DFT results

Compound	System	Functional	Remark	Result
clean TiN(100) surface	surface Ti atom (bonded to 5 N, and to Al of the adsorbate; 0.1 Å below the adsorbate-free surface's top heavy atom) beside the adsorbed product of the step AlMe2Cl → AlMeCl* + Me*, surface coverage 0.86 nm⁻²	PBEsol ΔSCF on r2SCAN+rVV10 geometries	its lab check passed, but had no case like this; the program warned about the relaxation's electronic state; its calibration, in a metal, may not carry over; the product may have lower forms	core-level Ti 2p3/2 binding energy (from the Fermi level, calibrated to one measured line) 454.58 eV
hydroxylated anatase TiO2(001) surface (4.7 terminal OH/nm²)	surface Ti atom (bonded to 6 O; 1.5 Å below the adsorbate-free surface's top heavy atom; Ti-O 1.81 to 2.16 Å) beside intact adsorbed ZrCl4, surface coverage 0.78 nm⁻²	HSE06 ΔSCF on r2SCAN+rVV10 geometries	its lab check passed, but had no case like this; the real surface's full reconstruction is left out; its calibration, in a metal, may not carry over; less sure, as electrons probably drifted into a level that the hole pulls down; less sure for a transition metal in a compound	core-level Ti 2p3/2 binding energy (from the vacuum level of the adsorbate-free surface, calibrated to one measured line) 463.52 eV
bare C54-TiSi2(001)	surface Ti atom (bonded to 7 Si, and to F of the adsorbate; 0.1 Å above the adsorbate-free surface's top heavy atom) beside reacted SF4 (split into S (on Si and Ti), 3 × F (on Ti) and F (on Si and Ti)), coverage 0.64 per nm²	RPBE ΔSCF on r2SCAN+rVV10 geometries	its lab check passed, but had no case like this; the thin slab distorts; the surface is metastable, as it has a lower form; its calibration, in a metal, may not carry over; other products may be lower	core-level Ti 2p3/2 binding energy (from the Fermi level, calibrated to one measured line) 454.48 eV
pristine Al(111)	Ti atom (bonded to 4 N, and to 2 Al of the surface) of intact adsorbed Ti(NMe2)4, surface coverage 0.91 nm⁻²	RPBE ΔSCF on r2SCAN+rVV10 geometries	its lab check passed, but had no case like this; partly dissociated, with a bond stretched by over 18%; its calibration, in a metal, may not carry over; less sure for a transition metal in a compound	core-level Ti 2p3/2 binding energy (from the Fermi level, calibrated to one measured line) 455.12 eV
amorphous HfO2 film with Ti3AlC(001) top and bottom electrodes	Ti atom (bonded to 1 H at 1.96 Å, 2 C at 2.07 Å and 2 Al at 2.86 to 2.99 Å; bonded to the added H; 2.2 Å into the electrode from the electrode's other outer plane) at interstitial H (4.0 Å into the electrode from the electrode's outer plane) in a stack	LAK ΔSCF on r2SCAN geometries	atoms' shifts narrowly missed their lab check; one small model of the interface; the stack's own moments are left out	core-level Ti 2p3/2 binding energy (from the Fermi level, calibrated to one measured line) 454.08 eV; core-level Ti 2p binding-energy shift (relative to the mean line inside the electrode without the defect) -0.09 eV
amorphous SiO2 between TiN(001) electrodes with 1.7 more O per nm²	Ti atom (bonded to 5 N at 1.98 to 2.25 Å and 1 Si at 2.98 Å; 2.2 Å from the defect's centre; in the electrode's outer plane) at an O vacancy (2.0 Å into the amorphous SiO2 from the electrode's outer plane) in a stack	LAK ΔSCF on r2SCAN geometries	atoms' shifts narrowly missed their lab check; one small model of the interface	core-level Ti 2p3/2 binding energy (from the Fermi level, calibrated to one measured line) 454.90 eV; core-level Ti 2p binding-energy shift (relative to the mean line inside the electrode without the defect) -0.07 eV
CoSi2(111) (bare, Si-Co-Si termination)	Ti atom (bonded to 4 I, and to Co and 3 Si of the surface) of intact adsorbed TiI4, surface coverage 0.91 nm⁻²	RPBE ΔSCF on r2SCAN+rVV10 geometries	its lab check passed, but had no case like this; partly dissociated, with a bond stretched by over 18%; its calibration, in a metal, may not carry over; at best metastable, as a reacted form is lower; less sure for a transition metal in a compound	core-level Ti 2p3/2 binding energy (from the Fermi level, calibrated to one measured line) 454.77 eV
bare W(110)	Ti atom (in C4H12N2Ti; bonded to 2 N, and to 3 W of the surface) of the adsorbed product of the step Ti(NMe2)3* → Ti(NMe2)2* + NMe2* (earlier: Ti(NMe2)4 dissociates at its bond to NMe2), coverage 0.88 per nm²	RPBE ΔSCF on r2SCAN+rVV10 geometries	its lab check passed, but had no case like this; its calibration, in a metal, may not carry over; the product may have lower forms; less sure for a transition metal in a compound	core-level Ti 2p3/2 binding energy (from the Fermi level, calibrated to one measured line) 454.04 eV
pristine Ti(0001)	surface Ti atom (bonded to H and 9 Ti, and to N and C of the adsorbate; 0.1 Å above the adsorbate-free surface's top heavy atom) beside reacted SiMe2(NMe2)2 (split into C4H10NSi (on Ti), 2 × H (on Ti) and C2H6N (on Ti)), surface coverage 0.84 nm⁻²	r2SCAN ΔSCF on r2SCAN+rVV10 geometries	its lab check passed, but had no case like this; other products may be lower	core-level Ti 2p3/2 binding energy (from the Fermi level, calibrated to one measured line) 453.84 eV; core-level Ti 2p3/2 binding-energy shift (relative to the substrate's own line) 0.11 eV; initial-state part of the Ti 2p3/2 shift (relative to the substrate's own line) 0.23 eV; final-state (screening) part of the Ti 2p3/2 shift (relative to the substrate's own line) -0.12 eV